First-principles data

crystal, symmetry, experiment, theory, evGW0 direct band gap [eV]
BiGeTe3, R-3, -, evGW0 from r²SCAN, 0.67
trechmannite (AgAsS₂), -, "AgAsS2 (phase not stated): smallest direct gap = 2.14 eV (293 K, photoconductivity spectral maximum)", evGW0 from r²SCAN, 2.52
orthorhombic perovskite SrZrO₃, Pnma, -, evGW0 from r²SCAN, 6.23
monoclinic MgZn₂Se₃, Cc, -, evGW0 from r²SCAN, 3.50